Calculated properties

pristine β-Ga₂O₃(010), reaction Ga* + AlCl3(g) → [1 Al in Ga's place]* + GaCl3(g) at a top Ga atom (originally bonded to 3 O), surface unit cell of 1.37 nm² by HSE06-D3(BJ)//r2SCAN+rVV10 (remark: not checked against measurements; the surface is metastable, as it has a lower form) -> reaction energy of the conversion -1.33 eV
clean α-Fe₂O₃(011̄2), reaction Fe* + Al(CH3)3(g) → [1 Al in Fe's place]* + Fe(CH3)3(g) at a top Fe atom (originally bonded to 5 O), surface unit cell of 1.35 nm² by HSE06-D3(BJ)//r2SCAN+rVV10 (remark: not checked against measurements) -> reaction energy of the conversion -0.44 eV
adsorbate-free amorphous Al₂O₃, reaction Al* + BBr3(g) → [1 B in Al's place]* + AlBr3(g) at a top Al atom (originally bonded to 3 O), surface unit cell of 1.11 nm² by HSE06-D3(BJ)//r2SCAN+rVV10 (remark: not checked against measurements; one patch of a glass that a learned potential made) -> reaction energy of the conversion -1.70 eV
pristine monoclinic HfO₂(1̄11), reaction Hf* + WCl6(g) → [1 W in Hf's place, with 2 Cl adsorbed]* + HfCl4(g) at a top Hf atom (originally bonded to 6 O), surface unit cell of 1.31 nm² by RPBE//r2SCAN+rVV10 (remark: not checked against measurements) -> reaction energy of the conversion -1.41 eV
Y₂O₃ (bixbyite), (111) surface, no adsorbates, reaction Y* + Al(CH3)3(g) → [1 Al in Y's place]* + Y(CH3)3(g) at a top Y atom (originally bonded to 5 O), surface unit cell of 1.94 nm² by ωB97M-V//r2SCAN+rVV10 (remark: not checked against measurements) -> reaction energy of the conversion 3.57 eV
Sc₂O₃ (bixbyite), (111) surface, no adsorbates, reaction Sc* + Al(CH3)3(g) → [1 Al in Sc's place]* + Sc(CH3)3(g) at a top Sc atom (originally bonded to 5 O), surface unit cell of 1.67 nm² by r2SCAN+rVV10 (remark: not checked against measurements) -> reaction energy of the conversion 3.04 eV
bare NiO(100), reaction Ni* + TiF4(g) → [1 Ti in Ni's place, with 2 F adsorbed]* + NiF2(g) at a top Ni atom (originally bonded to 5 O), 1.38 nm² cell by r2SCAN+rVV10 (remark: not checked against measurements) -> reaction energy of the conversion 1.85 eV
wurtzite-type ZnO(101̄0), clean surface, reaction Zn* + Ga(CH3)3(g) → [1 Ga in Zn's place, with 1 CH3 adsorbed]* + Zn(CH3)2(g) at a top Zn atom (originally bonded to 3 O), surface unit cell of 1.34 nm² by RPBE//r2SCAN+rVV10 (remark: not checked against measurements) -> reaction energy of the conversion -0.94 eV
bare monoclinic ZrO2(-111), reaction Zr* + HfCl4(g) → [1 Hf in Zr's place]* + ZrCl4(g) at a top Zr atom (originally bonded to 6 O), 1.33 nm² cell by RPBE//r2SCAN+rVV10 (remark: not checked against measurements) -> reaction energy of the conversion -0.01 eV
clean (0001)-oriented surface of La₂O₃ in the hexagonal phase, reaction La* + SiCl4(g) → [1 Si in La's place, with 1 Cl adsorbed]* + LaCl3(g) at a top La atom (originally bonded to 6 O), surface unit cell of 1.20 nm² by RPBE//r2SCAN+rVV10 (remark: not checked against measurements) -> reaction energy of the conversion -1.40 eV
bare Cu2O(111), reaction Cu* + SiCl4(g) → [1 Si in Cu's place, with 3 Cl adsorbed]* + CuCl(g) at a top Cu atom (originally bonded to 1 O), 1.24 nm² cell by RPBE//r2SCAN+rVV10 (remark: not checked against measurements) -> reaction energy of the conversion -2.41 eV
bare rutile TiO2(110), reaction Ti* + WCl6(g) → [1 W in Ti's place, with 2 Cl adsorbed]* + TiCl4(g) at a top Ti atom (originally bonded to 5 O), 1.15 nm² cell by HSE06-D3(BJ)//r2SCAN+rVV10 (remark: not checked against measurements; sensitive to the slab's thickness) -> reaction energy of the conversion -1.37 eV
In₂O₃ (bixbyite), (111) surface, no adsorbates, reaction In* + GeCl4(g) → [1 Ge in In's place, with 1 Cl adsorbed]* + InCl3(g) at a top In atom (originally bonded to 5 O), surface unit cell of 1.78 nm² by HSE06-D3(BJ)//r2SCAN+rVV10 (remark: not checked against measurements) -> reaction energy of the conversion -0.87 eV
clean (100) surface of MgO, reaction Mg* + NbF5(g) → [1 Nb in Mg's place, with 3 F adsorbed]* + MgF2(g) at a top Mg atom (originally bonded to 5 O), surface unit cell of 1.41 nm² by RPBE//r2SCAN+rVV10 (remark: not checked against measurements) -> reaction energy of the conversion 0.75 eV
bare CoO(100), reaction Co* + Al(CH3)3(g) → [1 Al in Co's place, with 1 CH3 adsorbed]* + Co(CH3)2(g) at a top Co atom (originally bonded to 5 O), 1.42 nm² cell by r2SCAN+rVV10 (remark: not checked against measurements) -> reaction energy of the conversion -0.09 eV
bare CaO(100), reaction Ca* + SiCl4(g) → [1 Si in Ca's place, with 2 Cl adsorbed]* + CaCl2(g) at a top Ca atom (originally bonded to 5 O), 1.37 nm² cell by HSE06-D3(BJ)//r2SCAN+rVV10 (remark: not checked against measurements) -> reaction energy of the conversion -3.01 eV
amorphous SiO2 with 1.4 free OH per nm², reaction Si* + TiF4(g) → [1 Ti in Si's place]* + SiF4(g) at a top Si atom (originally bonded to 4 O), 1.45 nm² cell by rev-vdW-DF2//r2SCAN+rVV10 (remark: not checked against measurements; one patch of a glass that a learned potential made; the site is in a strained three-membered ring; the surface is metastable, as it has a lower form) -> reaction energy of the conversion -0.27 eV
uncovered (110) surface of SnO₂ in the rutile structure, reaction Sn* + NbCl5(g) → [1 Nb in Sn's place, with 1 Cl adsorbed]* + SnCl4(g) at a top Sn atom (originally bonded to 5 O), surface unit cell of 1.29 nm² by HSE06-D3(BJ)//r2SCAN+rVV10 (remark: not checked against measurements; sensitive to the slab's thickness) -> reaction energy of the conversion -2.28 eV
clean (100) surface of MnO, reaction Mn* + Zn(CH3)2(g) → [1 Zn in Mn's place]* + Mn(CH3)2(g) at a top Mn atom (originally bonded to 5 O), surface unit cell of 1.35 nm² by rev-vdW-DF2//r2SCAN+rVV10 (remark: not checked against measurements) -> reaction energy of the conversion 2.32 eV